Computed values

Task: estimate the ωB97M(2) with measured sublimation enthalpies result for the WBr₅ + Zn(C₂H₅)₂ reaction WBr₅(g) + 5 Zn(C₂H₅)₂(g) → W(s) + 5 Zn(C₂H₅)Br(g) + 5 C₂H₄(g) + 5/2 H₂(g) (remark: the same calculation in ωB97M-V missed its lab check).
Answer: enthalpy of reaction at 298 K -1.32 eV

Task: estimate the ωB97M-V with measured sublimation enthalpies and rev-vdW-DF2's formation energy of the solid result for CoSi deposition via Co(CO)₄(g) + 2 SiH₃Cl(g) → CoSi(s) + SiCl₂(g) + 4 CO(g) + 3 H₂(g) (remark: this method missed its lab check).
Answer: enthalpy of reaction at 298 K 0.05 eV

Q: What does ωB97M-V with measured sublimation enthalpies and rev-vdW-DF2's formation energy of the solid give for MoSi₂(s) formation via MoCl₄(g) + 4 SiH₂I₂(g) → MoSi₂(s) + 2 SiCl₂(g) + 8 HI(g) (remark: this method missed its lab check)?
A: The enthalpy of reaction at 298 K is 2.48 eV.

Task: estimate the ωB97M-V with measured sublimation enthalpies result for the reaction 6 MoF5(g) → Mo(s) + 5 MoF6(g) (remark: this method missed its lab check).
Answer: enthalpy of reaction at 298 K -0.71 eV

Task: estimate the ωB97M-V with measured sublimation enthalpies and rev-vdW-DF2's formation energy of the solid result for the reaction Sc(Me-amd)Cp2(g) + 27/5 Al(CH3CH(CH2)CH3)3(g) → Al3Sc(s) + 12/5 AlCp(g) + 81/5 CH3C(CH2)CH3(g) + 2 HCN(g) + 53/5 H2(g) (Me-amd: N,N'-dimethylacetamidinate) (remark: this method missed its lab check).
Answer: enthalpy of reaction at 298 K 18.37 eV

Q: What does ωB97M-V with measured sublimation enthalpies give for the reaction IrCp(CO)2(g) + 5/2 NH3(g) → Ir(s) + 5/2 C2H4(g) + 2 CO(g) + 5/4 H2(g) + 5/4 N2(g) (remark: this method missed its lab check)?
A: The enthalpy of reaction at 298 K is 2.12 eV.

Task: estimate the CCSD(T) with measured sublimation enthalpies result for the reaction Pt(CH3)2(cod)(g) + 10 HCOOH(g) → Pt(s) + 20 CO(g) + 19 H2(g) (cod: 1,5-cyclooctadiene).
Answer: enthalpy of reaction at 298 K 14.49 eV

Q: What does ωB97M-V with measured sublimation enthalpies give for the reaction Ru(EtCp)(dmpd)(g) + CH3OH(g) → Ru(s) + Hdmpd(g) + EtCpH(g) + HCHO(g) (EtCpH: 1-ethylcyclopentadiene, Hdmpd: 2,4-dimethyl-1,3-pentadiene, dmpd: 2,4-dimethylpentadienyl) (remark: this method missed its lab check)?
A: The enthalpy of reaction at 298 K is 0.29 eV.

Task: estimate the ωB97M(2) with measured sublimation enthalpies result for the reaction Ni(iPr-dad)2(g) + 2 (CH3)3CNH2(g) → Ni(s) + 6 CH3CH(CH3)NCH2(g) (iPr-dad: 1,4-diisopropyl-1,4-diazabutadiene) (remark: the same calculation in ωB97M-V missed its lab check).
Answer: enthalpy of reaction at 298 K 3.71 eV

Task: estimate the ωB97M-V with measured sublimation enthalpies and rev-vdW-DF2's formation energy of the solid result for the reaction Ni(tmeda)Cl2(g) + 10/3 SiH2I2(g) → NiSi(s) + tmeda(g) + 5/3 SiI4(g) + 2/3 SiHCl3(g) + 3 H2(g) (tmeda: tetramethylethylenediamine) (remark: this method missed its lab check).
Answer: enthalpy of reaction at 298 K -1.54 eV

Task: estimate the ωB97M(2) with measured sublimation enthalpies and rev-vdW-DF2's formation energy of the solid result for the reaction Sc(MeCp)3(g) + SiH4(g) → ScSi(s) + 3 cyclo[C(CH2)CHCHCHCH](g) + 7/2 H2(g) (remark: the same calculation in ωB97M-V missed its lab check).
Answer: enthalpy of reaction at 298 K 5.44 eV